Calculated properties

crystal & system & functional & remark & result \\
\hline
amorphous Si$_{3}$N$_{4}$ surface with 4.3 NH$_{2}$ nm⁻² and 4.3 NH nm⁻² & isopropanol adsorbed, 1.16 nm² surface unit cell & transition-state theory on rev-vdW-DF2//r2SCAN+rVV10 & not checked against measurements; one patch of a glass that a learned potential made; the slab has a lower form & Arrhenius activation energy for molecular desorption (250 °C) 0.74 eV; lg(k$_{des}$/s⁻¹), molecular desorption, T = 150 °C 8.0; lg(k$_{des}$/s⁻¹), molecular desorption, T = 250 °C 9.7; lg(k$_{des}$/s⁻¹), molecular desorption, T = 350 °C 10.9; lg(k$_{des}$/s⁻¹), molecular desorption, T = 450 °C 11.7 \\
amorphous SiO2 with 4.1 OH per nm² & dimethylbis(methylcyclopentadienyl)hafnium adsorbed on a full inhibitor layer of (dimethylamino)trimethylsilane (bound by SiMe3(NMe2) + H* → SiC3H9* + C2H7N; 2.8 per nm²), less one molecule per cell,, 1.45 nm² cell & transition-state theory on ωB97M-V//r2SCAN+rVV10 & not checked against measurements; one patch of a glass that a learned potential made; the slab has a lower form; with estimated vibrations & Arrhenius activation energy for molecular desorption (250 °C) 0.83 eV; lg(k$_{des}$/s⁻¹), molecular desorption, T = 150 °C 8.5; lg(k$_{des}$/s⁻¹), molecular desorption, T = 250 °C 10.4; lg(k$_{des}$/s⁻¹), molecular desorption, T = 350 °C 11.7 \\
amorphous Al2O3 with 7.2 OH per nm² & Mo(CO)6 adsorbed on a full inhibitor layer of ethanol (bound by EtOH + OH* → C2H5O* + H2O; 5.4 per nm²), less one molecule per cell,, 1.11 nm² cell & transition-state theory on ωB97M-V//r2SCAN+rVV10 & not checked against measurements; one patch of a glass that a learned potential made; the slab has a lower form; with estimated vibrations & Arrhenius activation energy for molecular desorption (250 °C) 0.69 eV; lg(k$_{des}$/s⁻¹), molecular desorption, T = 150 °C 9.0; lg(k$_{des}$/s⁻¹), molecular desorption, T = 250 °C 10.6; lg(k$_{des}$/s⁻¹), molecular desorption, T = 350 °C 11.6 \\
bare tungsten(110) & triethylaluminium adsorbed, 1.13 nm² surface unit cell & transition-state theory on optB88-vdW//r2SCAN+rVV10 & not checked against measurements; a lower, reacted state exists & Arrhenius activation energy for molecular desorption (250 °C) 2.13 eV; lg(k$_{des}$/s⁻¹), molecular desorption, T = 150 °C -5.3; lg(k$_{des}$/s⁻¹), molecular desorption, T = 250 °C -0.4; lg(k$_{des}$/s⁻¹), molecular desorption, T = 350 °C 2.8; lg(k$_{des}$/s⁻¹), molecular desorption, T = 450 °C 5.2 \\
bare ruthenium(0001) & (cyclopentadienyl)tris(dimethylamido)hafnium adsorbed on a full inhibitor layer of thiophene (bound by thiophene → C4H4S*; 2.5 per nm²), 1.57 nm² surface unit cell & transition-state theory on optB88-vdW//r2SCAN+rVV10 & not checked against measurements; with estimated vibrations & Arrhenius activation energy for molecular desorption (250 °C) 1.00 eV; lg(k$_{des}$/s⁻¹), molecular desorption, T = 150 °C 7.2; lg(k$_{des}$/s⁻¹), molecular desorption, T = 250 °C 9.5; lg(k$_{des}$/s⁻¹), molecular desorption, T = 350 °C 11.0 \\
non-crystalline HfO$_{2}$ with 6.7 surface OH groups per square nanometer & WCl5 adsorbed, 1.19 nm² surface unit cell & transition-state theory on r2SCAN+rVV10 & not checked against measurements; includes a rearrangement of the surface; one patch of a glass that a learned potential made & Arrhenius activation energy for molecular desorption (250 °C) 2.95 eV; log10 of the pre-exponential factor for molecular desorption in s⁻¹ at 250 °C 18.1; lg(k$_{des}$/s⁻¹), molecular desorption, T = 150 °C -17.0; lg(k$_{des}$/s⁻¹), molecular desorption, T = 250 °C -10.3; lg(k$_{des}$/s⁻¹), molecular desorption, T = 350 °C -5.7; lg(k$_{des}$/s⁻¹), molecular desorption, T = 450 °C -2.5 \\